With DFT-HSE06, we obtain for triclinic Hf15NiO32 [No. 1] a calculated band gap in the presence of spin-orbit coupling of 2.39 eV. With DFT-HSE06, we obtain for orthorhombic Cd8GeO16Si3 [No. 21] a calculated band gap in the presence of spin-orbit coupling of 3.07 eV, a crystal density of 6.08 g cm⁻³ and an E_hull (compound itself excluded from the hull) of 11 meV per atom. Calculations on monoclinic AlLaLiMgN3 [No. 12] with DFT-HSE06 yield a calculated band gap in the presence of spin-orbit coupling of 2.91 eV and an E_hull (compound itself excluded from the hull) of 85 meV per atom. Calculations on Ti8Sn15TeO48 [Cmm2] with DFT-HSE06 yield a calculated band gap in the presence of spin-orbit coupling of 2.39 eV. With DFT-HSE06, we obtain for ScGa15O24 [R3] a calculated band gap in the presence of spin-orbit coupling of 4.76 eV, a crystal density of 6.27 g cm⁻³ and an E_hull (compound itself excluded from the hull) of 38 meV per atom. Calculations on Ca24IrSb7(BO3)8 [P-3m1] with r2SCANh yield a calculated band gap in the presence of spin-orbit coupling of 1.63 eV, a crystal density of 3.59 g cm⁻³ and an E_hull (compound itself excluded from the hull) of 40 meV per atom. With DFT-HSE06, we obtain for tetragonal Ag4Cd2PbS8Sn [No. 81] a calculated band gap in the presence of spin-orbit coupling of 0.90 eV. With DFT-HSE06, we obtain for triclinic HfLu7O48SbW11 [No. 1] a calculated band gap in the presence of spin-orbit coupling of 4.95 eV. With DFT-r2SCAN, we obtain for triclinic B7Ga24N32Nb [No. 1] a calculated band gap in the presence of spin-orbit coupling of 1.01 eV. With DFT-HSE06, we obtain for trigonal Bi2MnO14Se2Te [No. 163] a calculated band gap in the presence of spin-orbit coupling of 3.04 eV. With DFT-HSE06, we obtain for tetragonal AlLiMg4Te8Zn2 [No. 119] a calculated band gap in the presence of spin-orbit coupling of 1.72 eV. With DFT-HSE06, we obtain for tetragonal As21Cs8Mg32Sb3 [No. 123] a calculated band gap in the presence of spin-orbit coupling of 1.52 eV. Calculations on Li6Cd2ZnSi3Se12 [Pmn21] with DFT-HSE06 yield a calculated band gap in the presence of spin-orbit coupling of 2.95 eV. With DFT-HSE06, we obtain for rhombohedral MoN28Si14W6 [No. 146] a calculated band gap in the presence of spin-orbit coupling of 2.52 eV. With HSEsol, we obtain for triclinic Ag4Ge7Na20PbSe28 [No. 1] a calculated band gap in the presence of spin-orbit coupling of 1.72 eV, a crystal density of 4.15 g cm⁻³ and an E_hull (compound itself excluded from the hull) of 11 meV per atom. With DFT-HSE06, we obtain for tetragonal Ag15Be8CuGe8O32 [No. 82] a calculated band gap in the presence of spin-orbit coupling of 1.18 eV.